First-principles data

formula; system; method; remark; result
H2 on the (110) surface of molybdenum precovered with 10.7 fluorine atoms per nm²; 1.12 nm² cell; rev-vdW-DF2; "this method missed its lab check on clean surfaces; an adsorbed state may be short-lived; it may split as it lands; the layer has a lower arrangement that the search missed"; shift in adsorption energy vs. the clean surface (positive if weaker) 0.10 eV
isolated system of one neutral argon atom and one neutral yttrium atom; lowest electronic state found, positive if the Y end is positive; scalar-relativistic r2SCAN; -; "μ(R = 1.2 Å) -0.28 D; μ(R = 1.3 Å) -0.26 D; μ(R = 1.4 Å) 0.15 D; μ(R = 1.5 Å) 0.19 D; μ(R = 1.6 Å) -0.03 D; μ(R = 1.8 Å) -0.96 D"